- PuK8O6 in #148: r2SCAN+rVV10 spin polarization of the density of states at the Fermi level 96 %
- Ba4AgP in P4/mmm: r2SCAN meta-GGA spin polarization of the density of states at the Fermi level -45 %